Calculated properties

compound, system, functional, remark, initial-state Ti 2p3/2 chemical shift referenced to the substrate signal [eV]
"F-terminated rutile TiO2(110) (terminal F: 5.2 nm⁻², bridging F: 5.2 nm⁻²)", "surface Ti atom (bonded to 4 O and 2 F, and to O of the adsorbate; 1.5 Å below the adsorbate-free surface's top heavy atom) beside intact adsorbed MeOH, 0.87 nm⁻² coverage", r2SCAN ΔSCF on r2SCAN+rVV10 geometries, "its lab check passed, but had no case like this; one of several forms of this termination; the surface is metastable, as it has a lower form; less sure for a transition metal in a compound", 0.76